Computed values

At the r²SCAN+rVV10 level, a shorted MIM capacitor with a wurtzite Al0.67Sc0.33N(0001) dielectric and Pt(111) electrodes (8 cation planes thick, ordered alloy with zigzag chains of the rarer cation, fcc Pt strained to fit the film, abrupt single-domain model, with Ru in place of the metal of the electrode's first plane at its top interface, polarized toward the top interface, at the interface that the polarization points toward) (remark: not checked against measurements) shows an interface distance d from the film's terminal cations to the electrode's first atomic layer of 2.34 Å, a rumpling of the electrode's first atomic plane of 0.43 Å, an area-normalized Bader charge of the adjacent half-electrode of -4.39 e/nm², a mean QTAIM charge of the outermost N atoms in the film of -2.18 e and a maximum N–cation rumpling at the film's termination (positive for N outward) of -0.27 Å.